{"compound": "Rb4Cs2O", "space_group": "I4/mmm", "method": "r²SCAN", "volume [Å³/atom]": 70.2}